| crystal | space group | case | functional | result |
|---|---|---|---|---|
| Co2NbTa2 | P4/mbm | - | PBE | unit-cell parameter a 7.159 Å; length of lattice vector c 2.961 Å |
| Co8GeN | P-42m | - | LDA | density of states within about 0.2 eV of the Fermi energy 1.083 states/eV per atom; near-EF spin polarization -40.15 %; largest on-site spin moment 1.437 μ_B |
| Fe5Ni2 | C2/m | +2.4% biaxial strain in the (001) plane, other dimensions held | PBE | total magnetic moment per atom 2.05 μB per atom |
| ordered Sn0.125Si0.375Ge0.5 | P-4m2 | +1.6% uniaxial strain along [001] | PET-MAD-S 1.6 (machine-learned potential) | average volume per atom 23.2 Å³ per atom |